Computed values

We ran HSE06 on Cs2ZnSiS4 (Imm2, No. 44) and found that its calculated Eg^dir is 4.24 eV, its crystallographic density Dx is 3.17 g/cc and its energy above the convex hull of competing phases is 6 meV per atom.
When CsMnBr3 (P63/mmc) is calculated with PBE, the calculated Eg^dir is 2.24 eV.
When OsBi4Br2 (I4/m, No. 87) is calculated with PBE, the calculated Eg^dir is 0.61 eV.
When AgHg4O4F (C2/c, No. 15) is calculated with HSE06, the calculated Eg^dir is 2.00 eV.